First-principles data

Compound & System & Theory & Remark & Ideal coercive field from the steepest point of the switching energy profile, forward [MV/cm] & E_c (intrinsic, max. path slope, backward) [MV/cm] \\
\hline
Ce-doped polar orthorhombic Hf0.5Zr0.5O2 (Pca2₁) with Ce on 12.5% of cation sites & (111) thin film, in-plane biaxial strain -2%, one Hf14Zr14Ce4O64 quasirandom supercell, homogeneous ferroelectric switching along the polar/spacer layer-exchange path & LDA & the same calculation in r2SCAN+rVV10 missed its lab check; real films switch at far lower fields & 6.3 & 4.8 \\
polar orthorhombic (Pca21) Hf0.75Zr0.25O2 with Gd on 12.5% of the cation sites and compensating vacancies on 3.12% of the O sites & stress-free, one quasi-random Hf21Zr7Gd4O62 cell, uniform polarization reversal with oxygen crossing the cation planes, through Pbcm & LDA & the same calculation in r2SCAN+rVV10 missed its lab check; real films switch at far lower fields & 22.5 & 29.5 \\
wurtzite AlN co-doped with Li (16.7% of cation sites) and P (16.7% of cation sites) & 0 GPa, one Al32Li8P8N48 quasirandom supercell, spatially uniform +P to −P switching through P6_3/mmc & r2SCAN+rVV10 & this method missed its lab check; real films switch at far lower fields & 23.2 & 27.3 \\
polar orthorhombic (Pca21) ZrO2 with La on 6.25% of the cation sites and compensating vacancies on 1.56% of the O sites & (001) thin film, in-plane biaxial strain +3%, one Zr30La2O63 quasirandom supercell, homogeneous ferroelectric switching along the Pbcm path in which O²⁻ penetrates the cation planes & r2SCAN+rVV10 & this method missed its lab check; real films switch at far lower fields & 13.9 & 13.5 \\
wurtzite AlN co-doped with Ca (16.7% of cation sites) and Ti (16.7% of cation sites) & uniform switching path through layered-hexagonal, (0001) film, ε_biax = 0%, one quasirandom Al32Ca8Ti8N48 cell & PBEsol & the same calculation in r2SCAN+rVV10 missed its lab check; real films switch at far lower fields & 27.8 & 26.2 \\
Hf-doped wurtzite AlN with Hf on 6.25% of cation sites and charge-compensating vacancies on 2.08% of cation sites & uniform switching path through layered-hexagonal, (0001) film, ε_biax = -3%, one quasirandom Al44Hf3N48 cell & r²SCAN & the same calculation in r2SCAN+rVV10 missed its lab check; real films switch at far lower fields & 44.8 & 44.8 \\
ZrO2:(Sr,W) in the polar Pca2₁ phase, on 3.12% and 3.12% of cation sites respectively & 0 GPa, one Zr30SrWO64 quasirandom supercell, spatially uniform +P to −P switching, cross-plane oxygen motion through Pbcm & LDA & the same calculation in r2SCAN+rVV10 missed its lab check; real films switch at far lower fields & 14.8 & 16.3 \\
polar orthorhombic (Pca21) Hf0.5Zr0.5O2 with Lu on 6.25% of the cation sites and compensating vacancies on 1.56% of the O sites & (001) thin film, in-plane biaxial strain 0%, one Hf15Zr15Lu2O63 quasirandom supercell, homogeneous ferroelectric switching along the Pbcm path in which O²⁻ penetrates the cation planes & LDA & the same calculation in r2SCAN+rVV10 missed its lab check; real films switch at far lower fields & 18.5 & 17.2 \\
Si-doped wurtzite Al0.75Sc0.25N with Si on 6.25% of cation sites and charge-compensating vacancies on 2.08% of cation sites & uniform switching path through layered-hexagonal, (0001) film, ε_biax = +1%, one quasirandom Al32Sc12Si3N48 cell & PBEsol & the same calculation in r2SCAN+rVV10 missed its lab check; real films switch at far lower fields & 19.5 & 20.1 \\
wurtzite Zn0.67Mg0.33O with 4.17% Li on the cation sublattice compensated by V_O on 2.08% of O sites & 0 GPa, one Zn30Mg16Li2O47 quasirandom supercell, spatially uniform +P to −P switching through P6_3/mmc & r²SCAN & the same calculation in r2SCAN+rVV10 missed its lab check; real films switch at far lower fields & 11.2 & 10.5 \\
wurtzite Al0.67Sc0.33N with P on 2.08% of the anion sites & stress-free, one quasi-random Al32Sc16PN47 cell, uniform polarization reversal through the layered hexagonal structure & LDA & the same calculation in r2SCAN+rVV10 missed its lab check; real films switch at far lower fields & 10.4 & 9.9 \\
polar orthorhombic (Pca21) HfO2 with La on 6.25% of the cation sites and compensating vacancies on 1.56% of the O sites & (111) thin film, in-plane biaxial strain -1%, one Hf30La2O63 quasirandom supercell, homogeneous ferroelectric switching along the Pbcm path in which O²⁻ penetrates the cation planes & r²SCAN & the same calculation in r2SCAN+rVV10 missed its lab check; real films switch at far lower fields & 18.0 & 17.7 \\
polar orthorhombic (Pca21) HfO2 with Y on 6.25% of the cation sites and compensating vacancies on 1.56% of the O sites & (111) thin film, in-plane biaxial strain 0%, one Hf30Y2O63 quasirandom supercell, homogeneous ferroelectric switching along the polar/spacer layer-exchange path & r²SCAN & the same calculation in r2SCAN+rVV10 missed its lab check; real films switch at far lower fields & 14.6 & 11.7 \\
Sc-doped wurtzite Zn0.67Mg0.33O with Sc on 4.17% of cation sites and charge-compensating vacancies on 2.08% of cation sites & 0 GPa, one Zn29Mg16Sc2O48 quasirandom supercell, spatially uniform +P to −P switching through P6_3/mmc & LDA & the same calculation in r2SCAN+rVV10 missed its lab check; real films switch at far lower fields & 8.0 & 6.1 \\
polar orthorhombic (Pca21) HfO2 with Eu on 12.5% of the cation sites and compensating vacancies on 3.12% of the O sites & at zero stress, one Hf28Eu4O62 SQS realization, spatially uniform switching, roles of polar and spacer layers exchanged & r2SCAN+rVV10 & this method missed its lab check; real films switch at far lower fields & 10.1 & 2.3 \\
polar orthorhombic (Pca21) Hf0.75Zr0.25O2 with Y on 12.5% of the cation sites and compensating vacancies on 3.12% of the O sites & 0 GPa, one Hf21Zr7Y4O62 quasirandom supercell, spatially uniform +P to −P switching, cross-plane oxygen motion through Pbcm & LDA & the same calculation in r2SCAN+rVV10 missed its lab check; real films switch at far lower fields & 23.7 & 29.9 \\
Al-doped wurtzite ZnO with Al on 4.17% of cation sites and charge-compensating vacancies on 2.08% of cation sites & 0 GPa, one Zn45Al2O48 quasirandom supercell, spatially uniform +P to −P switching through P6_3/mmc & r2SCAN+rVV10 & this method missed its lab check; real films switch at far lower fields & 15.8 & 17.1 \\
HfO2:(Mg,W) in the polar Pca2₁ phase, on 3.12% and 3.12% of cation sites respectively & at zero stress, one Hf30MgWO64 SQS realization, spatially uniform switching, roles of polar and spacer layers exchanged & LDA & the same calculation in r2SCAN+rVV10 missed its lab check; real films switch at far lower fields & 17.2 & 17.4 \\
cation–anion codoped Pca2₁ ZrO2 (La on 6.25% of cation sites, H on 3.12% of anion sites) & zero pressure, single Zr30La2O62H2 SQS realization, uniform (no nucleation or domain walls) switching through the tetragonal phase & r²SCAN & the same calculation in r2SCAN+rVV10 missed its lab check; real films switch at far lower fields & 9.5 & 5.0 \\
wurtzite GaN with Zn on 8.33% of the cation sites and Zr on 8.33% of the cation sites & (0001) film at 0% biaxial strain, one quasi-random Ga40Zn4Zr4N48 cell, uniform polarization reversal through the layered hexagonal structure & r²SCAN & the same calculation in r2SCAN+rVV10 missed its lab check; real films switch at far lower fields & 36.5 & 36.2 \\
polar orthorhombic (Pca21) Hf0.5Zr0.5O2 with Ba on 3.12% of the cation sites and compensating vacancies on 1.56% of the O sites & (001) film at -2% biaxial strain, one quasi-random Zr16Hf15BaO63 cell, uniform polarization reversal with the polar and spacer layers swapping roles & PBEsol & the same calculation in r2SCAN+rVV10 missed its lab check; real films switch at far lower fields & 12.9 & 10.3 \\
HfO2, polar orthorhombic Pca21 structure, O sublattice 3.12% vacant with no charge compensation & (001) film, in-plane strain -2% (biaxial), Hf32O62 cell, uniform P → −P path via the tetragonal structure & r²SCAN & the same calculation in r2SCAN+rVV10 missed its lab check; real films switch at far lower fields & 19.4 & 19.4 \\
polar orthorhombic (Pca21) Hf0.5Zr0.5O2 & (101) thin film, in-plane biaxial strain 0%, one Hf16Zr16O64 quasirandom supercell, homogeneous ferroelectric switching along the Pbcm path in which O²⁻ penetrates the cation planes & r²SCAN & the same calculation in r2SCAN+rVV10 missed its lab check; real films switch at far lower fields & 16.9 & 16.9 \\
polar orthorhombic (Pca21) Hf0.5Zr0.5O2 with C on 3.12% of the anion sites and compensating vacancies on 3.12% of the O sites & stress-free, one quasi-random Hf16Zr16C2O60 cell, uniform polarization reversal with the polar and spacer layers swapping roles & r²SCAN & the same calculation in r2SCAN+rVV10 missed its lab check; real films switch at far lower fields & 8.9 & 2.9 \\